* PZT 50/50 (R3m), substitutional W impurity at the Zr site (W_Zr): r2SCAN nearest-neighbour W–O distance, charge state +2 1.83 Å, off-center distance of the W dopant, charge state +2 0.06 Å, nearest-neighbour W–O distance, charge state +1 1.80 Å, off-center distance of the W dopant, charge state +1 0.09 Å
* one He atom on free-standing pristine monolayer InSe: transition-state theory on rev-vdW-DF2 on r2SCAN+rVV10 geometries (remark: not checked against measurements; rough, by a factor of ten or more; no tunnelling) log10 of the permeation rate per pore in s⁻¹ from the gas at 1 bar and 25 °C -16.8, log10 of the permeation rate per pore in s⁻¹ from the gas at 1 bar and 400 °C -3.6
* ruthenium (P63/mmc), sheared along [1-100] on (0001) with all other stress components relaxed to a constant 2 GPa hydrostatic tension, stress and strain in excess of their hydrostatic values: r2SCAN shear stress (true) at 1.4% applied shear strain 2.72 GPa, shear stress (true) at 3.5% applied shear strain 6.72 GPa, shear stress (true) at 7% applied shear strain 12.7 GPa, shear stress (true) at 10.5% applied shear strain 16.5 GPa, shear stress (true) at 12.2% applied shear strain 17.4 GPa, shear stress (true) at 14% applied shear strain 17.2 GPa
* polar orthorhombic (Pca21) ZrO2 with Ce on 12.5% of the cation sites, stress-free, one Zr28Ce4O64 SQS, homogeneous ferroelectric reversal along the tetragonal-mediated path: r2SCAN (remark: not checked against measurements) energy barrier to polarisation reversal, ΔE_b 24.5 meV per formula unit, end-point energy difference of the switching path (final minus initial) at fixed dopant arrangement 2.9 meV per formula unit, spontaneous polarisation along c, taken as half the switched charge 45.7 μC/cm2
* 3-atom tungsten cluster supported on hydroxylated α-Al2O3(0001) bearing 15.3 bridging OH per square nanometre, lowest-energy geometry found, no chemical reaction with the support: PBEsol (remark: the same calculation in r2SCAN+rVV10 missed its lab check; rests on an intact structure that is metastable against reacting with the surface) E_b = [n E_adatom/slab − E_cluster/slab − (n − 1) E_slab]/n 3.32 eV, E_form per atom (vs. bulk metal) 4.71 eV, per-atom atomisation energy of the adsorbed cluster into gas-phase atoms, leaving the clean slab 4.44 eV
* aqueous half-reaction [IrCl2(H2O)4]²⁺ + e⁻ ⇌ [IrCl2(H2O)4]⁺: LC-ωPBE-D3(BJ)/SMD//B3LYP-D4 with no outer waters and a literature proton hydration energy (remark: the same calculation in ωB97M-V/SMD missed its lab check; the method's mean absolute error on like measurements is 0.44 V) E⁰ vs. standard hydrogen electrode 2.23 V
* amorphous In-Ga-Zn oxide (In:Ga:Zn = 2:1:3), Ga atom (neighbours O at 1.80, 1.85 and 1.89 Å; nearest metal Zn at 2.73 Å; 2.25 Å from the defect) with the most spin in its sphere at an O vacancy holding one H (charge 0; as H on metal; the missing O was bonded to 2 In, 1 Ga and 1 Zn; nearest metals Zn at 2.1 Å, In at 2.2 Å, In at 2.2 Å, Ga at 2.2 Å and Zn at 3.4 Å): r2SCAN (remark: not checked against measurements; a learned potential made the glass; this method's Ga and In couplings were 30 to 70% too small in two measured radicals; the isotropic part lacks core polarization; this form is never the stable one in HSE06) isotropic ⁶⁹Ga hyperfine interaction A_iso 969 MHz, ⁶⁹Ga principal HFCC (smallest in magnitude) 909 MHz, ⁶⁹Ga HFC tensor principal value of intermediate magnitude 912 MHz, ⁶⁹Ga hyperfine tensor eigenvalue of greatest magnitude 1087 MHz
* the gas-phase ion-pair formation e⁻ + Ru(CO)2(NH3) → Ru(CO)2⁻ + NH3⁺ + e⁻: ωB97M-V//ωB97X-D3(BJ) (remark: not checked against measurements) thermochemical threshold E_th(0 K) 10.31 eV
* fluorine transfer from adsorbed Al(CH3CH(CH2)CH3)F to the Al/Ir-terminated IrAl(110) surface leaving adsorbed Al(CH3CH(CH2)CH3): rev-vdW-DF2 Al-F bond length in the transition state (breaking bond) 2.49 Å, imaginary frequency of the transition state (magnitude, rigid slab) 149 1/cm, net Bader charge of the adsorbate at the transition state 0.32 e, zero-point energy correction to the forward activation energy -0.01 eV
* a-SiO2 functionalized with OH at 4.1 groups/nm², N atom (in C12H33HfN4; bonded to 2 C and Hf; one of 3 alike) of reacted Hf(NEtMe)4 (turned into C12H33HfN4 (with H from the slab, on O)), surface concentration Γ = 0.69 nm⁻²: HSE06 ΔSCF on r2SCAN+rVV10 geometries (remark: not checked against measurements; one small patch, and a learned potential made the glass; the surface is metastable, as it has a lower form; other products may be lower) N 1s CLS (reference: N bound to 2 C and 1 Hf in gas-phase TEMAHf) -0.70 eV
* cristobalite-like GeSe2 (I-42d), interstitial B: DD-RSH-CAM (remark: a lower state may be missing; this method missed its lab check) (0/−) CTL above the VBM 1.61 eV, (0/−) CTL below the CBM 1.27 eV
* zero-bias (short-circuit) wurtzite AlN(0001) capacitor with two SrO-terminated SrNbO3(001) contacts, film thickness 8 cation planes, cubic perovskite SrNbO3 electrodes strained to the film, sharp interfaces, single domain: HSE06 band edges on the r2SCAN+rVV10 line-up (remark: this method missed its lab check; the electrode is strained by up to 5.7%; an electrode reconstructed; sensitive to spin) electron barrier height for polarization directed away from the interface 3.98 eV, Schottky barrier for electrons Φ_Bn (P toward the contact) 0.83 eV, hole injection barrier at the electrode from which the polarization points away 1.59 eV, φ_Bp at the interface where P points from the film into the electrode 4.73 eV
* clean β-Si3N4(0001) surface, band of the N-C stretch of CH2 bonded to C and N (mixed with the N-C stretch of CH3 bonded to N; skeletal bend at Si bonded to four N; the highest in wavenumber of 3 such; one mode per cell) at the reacting site after the step Hf(NEtMe)4 → Hf(NEtMe)3* + NEtMe*, 1.5 nm² surface cell: PBEsol (remark: the product may have lower forms) average length of the stretching bonds 1.447 Å
* gas-phase reaction GeMe3(StBu) → GeMe3(SH) + Me2C=CH2: transition-state theory on CCSD(T)//PBE0-D3(BJ) (remark: not checked against measurements) log10 k∞ (s⁻¹) at 200 °C -13.1, log10 k∞ (s⁻¹) at 300 °C -8.4, log10 k∞ (s⁻¹) at 400 °C -5.0
* a-Ta2O5, reaction Ta-O + H2 → Ta-H + H-O of one molecule with one Ta-O bond, lowest identified by screening such bonds: r2SCAN+rVV10 (remark: barely checked against measurements; a learned potential made the glass; probably about 0.2 eV too low, to judge by coupled cluster on molecules; the search is unsure in glasses with a metal; reducing the cations instead may be far more favourable; the attacked bond doesn't fully break) reaction barrier measured from the free molecule and the empty glass 0.65 eV
* clean In2O3(111), bixbyite (D5_3) structure, reaction In(OiPr)3* + 3 H* (on O) → In vacancy holding 3 H + In(OiPr)3(g) at a top In atom (originally bonded to 5 O), 1.78 nm² supercell: HSE06-D3(BJ)//r2SCAN+rVV10 (remark: not checked against measurements; a state may be metastable) desorption energy of the volatile etch product 4.47 eV